bare (010) surface of NiSi (space group Pnma, b < a and b < c), surface Ni atom (bonded to H and 4 Si; 0.1 Å above the adsorbate-free surface's top heavy atom) beside intact adsorbed SiH3Cl, at a coverage of 0.89/nm²
functional: PBEsol ΔSCF on r2SCAN+rVV10 geometries
remark: its lab check passed, but had no case like this; the thin slab distorts; the surface is metastable, as it has a lower form; partly dissociated, with a bond stretched by over 18%; its calibration, in a metal, may not carry over; at best metastable, as a reacted form is lower
core-level Ni 2p3/2 binding energy (from the Fermi level, calibrated to one measured line): 852.89 eV

gaseous TiH3, name: titanium trihydride
functional: ωB97M-V//ωB97X-D3(BJ)
Ti 3d share of the orbital emptied by vertical ionization: 71 %
Ti 4s share of the orbital emptied by vertical ionization: 17 %
H 1s share of the orbital emptied by vertical ionization: 6 %
share of the orbital emptied by vertical ionization that lies outside the free atoms' occupied shells: 5 %
root-mean-square radius of the orbital emptied by vertical ionization: 1.2 Å

4H-carborundum (space group P63mc), N_i defect, 4H polytype, charge 0, Cs symmetry, local vibrational mode: the 2nd highest of 4, mostly of atoms other than the defect's N
functional: DFT-r2SCAN
isotope shift of the harmonic wavenumber (¹⁵N in place of ¹⁴N at the defect's N): -0.2 cm-1
isotope shift of the harmonic wavenumber (¹³C in place of ¹²C at a C 1.38 Å from the defect's N): -32.1 cm-1

gas-phase dissociation HfCp(OMe)2 → HfCp(OMe) + OCH3
functional: r2SCAN-D4//ωB97X-D3(BJ)
remark: not checked against measurements
bond dissociation energy at 0 K: 5.03 eV

TiN(111), with a full layer of O in the places of the next N, and H on one O in three, carrying the product of O-H* + RuCp2 → O-Ru(C5H5)* + CpH, H2 adsorbed, in-plane cell area 0.93 nm², pressure of the gas 10 Pa
functional: transition-state theory on r2SCAN+rVV10
remark: not checked against measurements
log10 of the equilibrium fractional coverage by the intact molecule, ignoring reactions (250 °C): -7.8

amorphous In-Ga-Zn oxide (In:Ga:Zn = 2:2:1), Ga atom (bonded to 4 O; 3.28 Å from the defect) at interstitial H (charge -1; as H on metal; nearest metals Ga at 1.8 Å, Zn at 1.9 Å, In at 2.0 Å, Ga at 3.3 Å and Zn at 3.7 Å)
functional: DFT-r2SCAN
remark: not checked against measurements; a learned potential made the glass; usually not the lowest form at this charge; without the cell's charged background, about 0.2 eV higher per unit of positive charge; with the core hole its sign may differ
initial-state Ga 1s binding-energy shift (relative to its element's mean in the defect-free film): 0.21 eV
initial-state Ga 1s binding-energy shift (relative to the same atom without the defect): 0.10 eV

an extra Au atom in amorphous TaN, relaxed from the largest voids, mean over sites
functional: DFT-r2SCAN
remark: this method missed its lab check; a learned potential made the glass; a lower path may be missing; single hops understate the barrier to diffusion
barrier of the easiest single hop: 3.05 eV
solution energy at the easiest hop's saddle (against bulk Au): 3.90 eV

amorphous Ta2O5 with 4.7 OH/nm², reaction O-H* + Hf(MeCp)2Me2 → O-Hf(MeCp)2Me* + CH4 (Hf(MeCp)2Me2 = dimethylbis(methylcyclopentadienyl)hafnium), surface cell area 1.27 nm²
functional: r2SCAN+rVV10
remark: one patch of a glass that a learned potential made; the slab has a lower form
length of the new Hf-O bond in the product: 2.03 Å

amorphous In-Ga-Zn oxide (In:Ga:Zn = 4:1:1), O atom (bonded to 4 In at 2.12 to 2.24 Å), defect-free, quenched sample 3
functional: DFT-r2SCAN
remark: such values missed their lab check; a learned potential made the glass
quadrupole coupling C_Q of ¹⁷O: 1.72 MHz
field-gradient asymmetry η: 0.84

molybdenum (space group Im-3m), isolated 1.42 nm thick (100) slab, 9 monolayers
functional: PBEsol on rescaled r2SCAN geometries
remark: this method missed its lab check on elements' work functions
work function: 4.00 eV

amorphous In-Zn oxide (In:Zn = 1:3), O atom (bonded to 2 In and 1 Zn; 3.08 Å from the defect) at an O vacancy holding one H (charge -1; as H on metal; the missing O was bonded to 1 In and 3 Zn; nearest metals Zn at 1.5 Å, Zn at 1.7 Å, Zn at 1.8 Å, Zn at 2.6 Å and Zn at 2.9 Å)
functional: LAK on r2SCAN geometries
remark: such values missed their lab check; a learned potential made the glass; metals trap two of the electrons, and in HSE06 such forms are almost never as stable as charge +1
quadrupole coupling C_Q of ¹⁷O: 4.56 MHz

a 4-atom W cluster on hydroxylated α-Al2O3(0001), with 15.3 bridging OH per nm², lowest form found, unreacted with the surface
functional: r2SCAN+rVV10
remark: this method missed its lab check; may include a change of the surface itself; rests on an intact structure that is metastable against reacting with the surface
binding energy per atom against isolated adatoms (positive if bound): 3.20 eV
energy to detach one atom as an isolated adatom: 4.84 eV
energy per atom relative to the bulk metal: 4.24 eV
binding energy per atom against free atoms (positive if bound): 4.11 eV
energy to split into adsorbed clusters of 2 and 2 atoms: 5.39 eV